DFT results

| Formula | System | Theory | Remark | ¹⁷O QCC (C_Q) [MHz] | η (EFG) |
|---|---|---|---|---|---|
| reduced-density amorphous InGaZnO₄ (ρ = 4.75 g cm⁻³) | O atom (bonded to 1 In, 1 Ga and 2 Zn at 1.85 to 2.20 Å), undefected host, quenched structure no. 5 | r2SCAN | such values missed their lab check; a learned potential made the glass | -2.79 | 0.39 |